Computed values

formula; case; method; result
transition state of the gas-phase oxidative addition Ru(chd)(CO)2 + CH4 → RuH(CH3)(chd)(CO)2; "singlet path; chd: 1,3-cyclohexadiene"; ωB97X-D3(BJ); "r(C–H) for the bond being broken 1.67 Å; Mayer bond order (MBO) of the C–H bond being broken 0.27; d(Ru–C) of the forming bond 2.23 Å; Mayer bond order of the developing ruthenium–carbon bond 0.71; d(Ru–H) of the forming bond 1.59 Å; Mayer bond order of the developing ruthenium–hydrogen bond 0.62"
transition state of the gas-phase abstraction Ir(EtCp)(chd) + OH → Ir(cyclo[C(CH2CH2)CHCHCHCH])(chd) + H2O; "doublet path; chd: 1,3-cyclohexadiene"; ωB97X-D3(BJ); "r(C–H) for the bond being broken 1.22 Å; Mayer bond order (MBO) of the C–H bond being broken 0.69; d(O–H) of the forming bond 1.32 Å; Mayer bond order of the developing oxygen–hydrogen bond 0.39"